Calculated properties

tetragonal molybdenum iron boride in P4/mbm, #127, j: 0.5, double counting: fixed, bands: pbesol, kelvin: 600
functional: PBEsol+DMFT at 600 K with J = 0.5 eV and a fixed double counting
DMFT magnetic-ion character of the band-edge states (lesser of the two edge values, 0 if there is no gap or a broad band defines it): 0.00 %

PrPt3In2 in Pnma
functional: r2SCAN
bulk elastic modulus: 125 GPa

cubic LiCaSb(331) in F-43m, #216
functional: r2SCAN
γ_surf: 0.6 J/m²

orthorhombic RbSe4 in Pbcm, #57
functional: r2SCAN+rVV10
heat of formation: -0.5 eV/atom

cubic MgPt(210) in P2_13, #198
functional: r2SCAN
workfunction: 4.1 eV

rhombohedral AgHgF3 in R3c, #161
functional: AFQMC on cohesion (against r2SCAN)
ΔE_coh (AFQMC − DFT): -0.06 eV/atom

tetragonal SrCrF4 in I4/mcm, #140
functional: spin-polarised G0W0@HSE06
separation between the conduction band edge and the lowest unoccupied d level in G₀W₀ starting from HSE06: 1.29 eV

rhombohedral ordered Hg0.2Cd0.8Te in R3m, #160
functional: G0W0@r2SCAN (with r2SCAN's spin-orbit coupling added)
calculated G0W0+SOC direct band gap: 0.86 eV
smallest vertical gap minus band gap by single-shot GW including spin-orbit effects: 0.00 eV